Computed values

PET-OMAD-S (machine-learned potential) gives Nb3W2Mo2 (space group R-3m) a C44 of 83.47 GPa, a Poisson's ratio (Hill) of 0.351, an aggregate compressional wave velocity VP of 5.101 km s⁻¹, an isotropic aggregate VS of 2.442 km s⁻¹ and a Debye temperature from elastic constants of 322.7 K.

GGA-PBEsol gives Sr2ZnGe2OS6 (space group P-421m) a C44 of 21.99 GPa, a Poisson's ratio (Hill) of 0.286, an aggregate compressional wave velocity VP of 4.711 km s⁻¹, an isotropic aggregate VS of 2.577 km s⁻¹ and a Debye temperature from elastic constants of 303.3 K.

GGA-PBEsol gives Ga1 Li1 Pt1 Zr1 (space group F-43m) a C44 of 103.3 GPa, a Poisson's ratio (Hill) of 0.290, an aggregate compressional wave velocity VP of 4.914 km s⁻¹, an isotropic aggregate VS of 2.674 km s⁻¹ and a Debye temperature from elastic constants of 356.8 K.

SevenNet-0 (machine-learned potential) gives IrPdPtAgO6 (space group R3) a C44 of 36.07 GPa, a highest Gamma-point phonon wavenumber of the calculated cell of 529.3 1/cm, an IrPt2AgO6–IrPd2AgO6 mixing energy (R3 endmembers as reference) of 1.912 meV per atom, a Poisson's ratio (Hill) of 0.412, an aggregate compressional wave velocity VP of 4.221 km s⁻¹ and an isotropic aggregate VS of 1.633 km s⁻¹.

r²SCAN gives SrNi4O8 (space group R-3m) (remark: doubtful: the cell is unstable against strain in DFT) a C44 of 23.95 GPa and a Poisson's ratio (Hill) of 0.290.

MACE-MPA-0 (machine-learned potential) gives Mo6 Nb1 (space group R-3m) a C44 of 139.7 GPa, a Poisson's ratio (Hill) of 0.343, an aggregate compressional wave velocity VP of 6.760 km s⁻¹, an isotropic aggregate VS of 3.308 km s⁻¹ and a Debye temperature from elastic constants of 438.9 K.

PET-OMat-S (machine-learned potential) predicts that Ti2TaAlC2 (space group P-3m1) has a C44 of 128.9 GPa and a Poisson's ratio (Hill) of 0.206.

PET-OMat-S (machine-learned potential) gives Cu1 Ti1 W1 (space group P4/nmm) a C44 of 83.58 GPa, a Poisson's ratio (Hill) of 0.304, an aggregate compressional wave velocity VP of 5.064 km s⁻¹, an isotropic aggregate VS of 2.688 km s⁻¹ and a Debye temperature from elastic constants of 364.3 K.

SevenNet-0 (machine-learned potential) predicts that Co2 Ge1 Mn1 (space group I4/mmm) has a C44 of 40.23 GPa, a Poisson's ratio (Hill) of 0.455, an aggregate compressional wave velocity VP of 4.779 km s⁻¹, an isotropic aggregate VS of 1.374 km s⁻¹ and a Debye temperature from elastic constants of 204.9 K.

DFT-LDA gives Pd1 Pt3 Te8 (space group R-3) (remark: doubtful: differences from other cells or methods may come from unequal k-meshes, smearings or other settings) a C44 of 35.80 GPa.

GGA-PBEsol gives Ba2 Mn1 Se6 Ti1 (space group P-3m1) (remark: not the ground state) a C44 of -0.94 GPa and a largest on-site spin moment of 2.685 Bohr magnetons.

PET-OMat-S (machine-learned potential) gives Al1 Nb1 Rh2 (space group P4/mmm) a C44 of 112.2 GPa, a Poisson's ratio (Hill) of 0.291, an aggregate compressional wave velocity VP of 6.068 km s⁻¹, an isotropic aggregate VS of 3.293 km s⁻¹ and a Debye temperature from elastic constants of 446.0 K.

Stillinger-Weber (force field) gives Cd3 S2 Te2 Zn1 (space group P3m1) a C44 of 26.71 GPa, a Poisson's ratio (Hill) of 0.281, an aggregate compressional wave velocity VP of 4.092 km s⁻¹, an isotropic aggregate VS of 2.258 km s⁻¹ and a Debye temperature from elastic constants of 247.3 K.

PET-MAD-S 1.6 (machine-learned potential) gives Pd4 Sb4 Ti2 Zr1 (space group I-42m) a C44 of 46.10 GPa, a highest Gamma-point phonon wavenumber of the calculated cell of 224.7 1/cm, a Zr3Pd4Sb4–Ti3Pd4Sb4 mixing energy (I-42m endmembers as reference) of 8.704 meV per atom, a Poisson's ratio (Hill) of 0.345, an aggregate compressional wave velocity VP of 4.384 km s⁻¹ and an isotropic aggregate VS of 2.134 km s⁻¹.

EAM (force field) predicts that FePtNi5 (space group R3m) has a C44 of 57.49 GPa and a Poisson's ratio (Hill) of 0.332.

r²SCAN predicts that LaYO3 (space group R-3) has a C44 of 48.47 GPa, a Poisson's ratio (Hill) of 0.327, an aggregate compressional wave velocity VP of 5.787 km s⁻¹, an isotropic aggregate VS of 2.935 km s⁻¹ and a Debye temperature from elastic constants of 388.5 K.